Nb3AlB4 [Pmmm] was studied in DFT-r2SCAN, where its mean ε2 over 800–2500 nm (interband only, no Drude term) equals 29.
Within DFT-r2SCAN, Rh2Ir2Pt [P-3m1] is found to have a mean ε2 over 800–2500 nm (interband only, no Drude term) of 85.
AgAuZn2 [P4/mmm] was studied in DFT-r2SCAN, where its mean ε2 over 800–2500 nm (interband only, no Drude term) equals 12.
MgNi6Sn6 [P6/mmm] was studied in DFT-r2SCAN, where its mean ε2 over 800–2500 nm (interband only, no Drude term) equals 40.
Within DFT-r2SCAN, Nb4RuPt3 [Pmmm] is found to have a mean ε2 over 800–2500 nm (interband only, no Drude term) of 30.
Within DFT-r2SCAN, Y3NiIn2Ga3 [P-62m] is found to have a mean ε2 over 800–2500 nm (interband only, no Drude term) of 35.
Within DFT-r2SCAN, Ta2Ni9Al [P4/mmm] is found to have a mean ε2 over 800–2500 nm (interband only, no Drude term) of 35.
Within DFT-r2SCAN, Ba2AgGe [P21/m] is found to have a mean ε2 over 800–2500 nm (interband only, no Drude term) of 16.